Simulation summary

Compound & Space group & Functional & V/N [Å3/atom] \\
\hline
LiRh2Al & Fm-3m & LAK & 13.1 \\